DFT results

We ran r²SCAN+rVV10 on the (10-10) surface plane of hexagonal Pr$_3$TaO$_4$I$_6$ (P6$_3$/m) (remark: 4f levels left out) and found that its depth of the valence band maximum below the vacuum level in semilocal DFT is 6.42 eV and its semilocal EA is 4.36 eV.
When orthorhombic BiMoO$_4$ (Pnna) is calculated with r²SCAN+rVV10 (remark: the magnetic order is undecided), the largest site-resolved magnetic moment is 0.47 μB, the magnetic polarization J is 0.13 T, the modulus of the electron spin polarization P(E$_F$) is 75 % and the FM stabilisation energy against the most favourable competing order is 2 meV per magnetic atom.
When the (0 0 1) surface plane of orthorhombic Pd$_4$AlSb (Pnma) is calculated with r²SCAN, the ΔE_H* (r2SCAN) is -0.46 eV, the ΔE_S* (r2SCAN) is -1.241 eV and the difference in adsorption energies (H minus S) at the r²SCAN level is 0.78 eV.
We ran RPA, on RPBE's structures on the (0001) surface plane of rhombohedral Ta$_2$NbC$_2$ (R-3m) (sites: 1) and found that its RPA adsorption energy of H is -1.09 eV.
We ran HSE on beta-magnesium arsenide and found that its magnetic moment per atom is 0.00 μB per atom.
When LiMoO2 (P-1) is calculated with r²SCAN, the heat of formation is -2.11 eV per atom.
We ran r²SCAN on tetragonal Lu$_{15}$ScV$_{16}$O$_{64}$ (I-4m2) and found that its crystallographic density D$_x$ is 6.15 g/cc, its ΔE vs. competing phases is 1 meV atom⁻¹ and its E$_{coh}$ per atom is 6.63 eV per atom.
We ran r²SCAN on U2Pt2Cd (P4/mbm) and found that its crystallographic density D$_x$ is 14.39 g/cc, its ΔE vs. competing phases is -28 meV atom⁻¹, its E$_{coh}$ per atom is 5.38 eV per atom and its DOS at the Fermi level is 0.90 per eV per atom.